DFT results

SnSe [P21/m]; SOGGA (remark: doubtful); mean electron mass: 0.11 electron masses
NaLi2AcP2 [P-3m1]; PBEsol; mean electron mass: 0.41 electron masses